Computed values

| Formula | Space group | Case | Functional | Result |
|---|---|---|---|---|
| Mg2Ti2Pd | I4/mmm | - | DFT (r2SCAN) | electronic DOS in a window of about ±0.2 eV centered on the Fermi energy 1.100 states/eV per atom |
| La2MgZnN | P4/mmm | at 4.5 GPa | HISS | electronic DOS in a window of about ±0.2 eV centered on the Fermi energy 0.519 states/eV per atom |
| CaCdGe | P4/nmm | - | DFT-PBEsol | electronic DOS in a window of about ±0.2 eV centered on the Fermi energy 0.223 states/eV per atom; GH 32.66 GPa; E_Hill 81.53 GPa; elastic stiffness constant C11 106.0 GPa; elastic stiffness constant C12 21.62 GPa; elastic stiffness constant C13 32.49 GPa |
| RuRh4Al5 | P4/mmm | - | hybrid DFT (HSE06) | electronic DOS in a window of about ±0.2 eV centered on the Fermi energy 0.152 states/eV per atom |
| ZrV2CN2 | Imm2 | at the lattice parameters of ZrNb2CN2 | DFT-PBEsol | electronic DOS in a window of about ±0.2 eV centered on the Fermi energy 0.730 states/eV per atom; Drude ħω_p (rms average over x, y and z) 4.190 eV; (ρλ)_avg over directions 9.555 10⁻¹⁶ Ω m² |
| Y2In | P6_3/mmc | uniaxially strained by +2.4% along [1-100], zero transverse strain | hybrid DFT (HSE06) | electronic DOS in a window of about ±0.2 eV centered on the Fermi energy 1.032 states/eV per atom; strain energy per atom 4.360 meV per atom; uniaxial stress σ (positive in tension) 1.964 GPa |
| Sn2Si3C4Ge | P3m1 | +0.5% uniaxial strain along [11-20] | LDA+SOC | electronic DOS in a window of about ±0.2 eV centered on the Fermi energy 0.104 states/eV per atom |
| HfRuTiSi2 | I-4m2 | - | DFT-PBEsol | electronic DOS in a window of about ±0.2 eV centered on the Fermi energy 0.557 states/eV per atom; GH 57.59 GPa; E_Hill 156.1 GPa; elastic stiffness constant C11 228.4 GPa; elastic stiffness constant C12 145.9 GPa; elastic stiffness constant C13 143.1 GPa |
| TaTi2SiC4 | P3m1 | - | HSEsol | electronic DOS in a window of about ±0.2 eV centered on the Fermi energy 0.204 states/eV per atom; GH 69.90 GPa; E_Hill 188.3 GPa; elastic stiffness constant C11 331.3 GPa; elastic stiffness constant C12 141.8 GPa; elastic stiffness constant C13 144.5 GPa |
| NiIr3Co4 | C222 | - | DFT (LDA) | electronic DOS in a window of about ±0.2 eV centered on the Fermi energy 1.503 states/eV per atom; DOS spin polarization near EF -9.45 %; maximum spin magnetic moment on a single atom 1.138 μB |
| Sc3InO | Pm-3m | - | DFT (LDA) | electronic DOS in a window of about ±0.2 eV centered on the Fermi energy 0.588 states/eV per atom; GH 75.08 GPa; E_Hill 185.9 GPa; elastic stiffness constant C11 215.8 GPa; elastic stiffness constant C12 69.55 GPa; elastic stiffness constant C44 76.41 GPa |
| ordered Si0.5Ge0.375Sn0.125 | Cm | - | WC | electronic DOS in a window of about ±0.2 eV centered on the Fermi energy 0.041 states/eV per atom |
| IrPt3Rh4 | R-3m | at 1.5 GPa | DFT-PBEsol | electronic DOS in a window of about ±0.2 eV centered on the Fermi energy 1.485 states/eV per atom |
| SrScAs | P4/nmm | - | DFT (LDA) | electronic DOS in a window of about ±0.2 eV centered on the Fermi energy 0.846 states/eV per atom |
| YHf2N3 | P-3m1 | - | hybrid DFT (HSE06) | electronic DOS in a window of about ±0.2 eV centered on the Fermi energy 0.209 states/eV per atom; GH 173.0 GPa; E_Hill 419.8 GPa; elastic stiffness constant C11 463.9 GPa; elastic stiffness constant C12 125.7 GPa; elastic stiffness constant C13 140.1 GPa |
| TaCu2Al3 | P4/mmm | - | hybrid DFT (HSE06) | electronic DOS in a window of about ±0.2 eV centered on the Fermi energy 0.291 states/eV per atom |
| SrNiRuGe2 | I-4m2 | +1.5% biaxial strain in the (001) plane | DFT-PBEsol | electronic DOS in a window of about ±0.2 eV centered on the Fermi energy 0.455 states/eV per atom; strain energy per atom 4.677 meV per atom; direction-averaged in-plane stress σip (positive for tension) 2.631 GPa |
| theta-dinickel silicide | P6_3/mmc | - | hybrid DFT (HSE06) | electronic DOS in a window of about ±0.2 eV centered on the Fermi energy 0.372 states/eV per atom |
| Zr2AlN | R-3m | - | DFT (LDA) | electronic DOS in a window of about ±0.2 eV centered on the Fermi energy 0.366 states/eV per atom; average vF 4.526 10⁵ m/s |
| rock salt cadmium oxide | - | (001) in-plane biaxial strain of +1.6% | DFT-PBEsol | electronic DOS in a window of about ±0.2 eV centered on the Fermi energy 0.198 states/eV per atom; average vF 2.284 10⁵ m/s; strain energy per atom 3.910 meV per atom; direction-averaged in-plane stress σip (positive for tension) 3.039 GPa |
| CdCuSb | F-43m | - | rSCAN | electronic DOS in a window of about ±0.2 eV centered on the Fermi energy 0.283 states/eV per atom; average vF 8.447 10⁵ m/s |
| SrRuIrAs2 | I-4m2 | at the lattice parameters of BaRuIrAs2 | hybrid DFT (HSE06) | electronic DOS in a window of about ±0.2 eV centered on the Fermi energy 0.311 states/eV per atom |
| Ag2InAuSn2 | P-4m2 | - | BEEF-vdW | electronic DOS in a window of about ±0.2 eV centered on the Fermi energy 0.423 states/eV per atom |
| AlLaZnIn2 | I4mm | - | DFT (r2SCAN) | electronic DOS in a window of about ±0.2 eV centered on the Fermi energy 0.260 states/eV per atom; Drude ħω_p (rms average over x, y and z) 3.518 eV; in-plane Drude plasma frequency 3.992 eV; bare c-axis plasma frequency ωp,c 2.293 eV; (ρλ)_avg over directions 30.76 10⁻¹⁶ Ω m²; ρλ perpendicular to the c-axis 24.71 10⁻¹⁶ Ω m² |
| Ir5Ni | P4/mmm | +1% biaxial strain in the (110) plane | DFT (r2SCAN) | electronic DOS in a window of about ±0.2 eV centered on the Fermi energy 0.986 states/eV per atom; strain energy per atom 5.000 meV per atom; direction-averaged in-plane stress σip (positive for tension) 5.718 GPa |
| VW2 | I4/mmm | sheared by +1.5% between the [001] and [110] axes | rev-vdW-DF2 | electronic DOS in a window of about ±0.2 eV centered on the Fermi energy 0.454 states/eV per atom; average vF 6.860 10⁵ m/s; strain energy per atom 1.118 meV per atom; shear component of the stress tensor 1.537 GPa |
| ZrPd2P2 | P-3m1 | - | DFT (LDA) | electronic DOS in a window of about ±0.2 eV centered on the Fermi energy 0.640 states/eV per atom |
| Ga3AlN3As | P3m1 | - | HISS+SOC | electronic DOS in a window of about ±0.2 eV centered on the Fermi energy 0.060 states/eV per atom |
| MgRh2Ga | Fm-3m | - | hybrid DFT (HSE06) | electronic DOS in a window of about ±0.2 eV centered on the Fermi energy 0.228 states/eV per atom; average vF 10.01 10⁵ m/s |
| AuInSn | P63mc | - | hybrid DFT (HSE06) | electronic DOS in a window of about ±0.2 eV centered on the Fermi energy 0.389 states/eV per atom |
| Nb3Ni | Pm-3n | - | MS-B86bl | electronic DOS in a window of about ±0.2 eV centered on the Fermi energy 1.111 states/eV per atom |
| HfAu | P4/nmm | - | v2-sregTM | electronic DOS in a window of about ±0.2 eV centered on the Fermi energy 0.483 states/eV per atom; average vF 5.063 10⁵ m/s |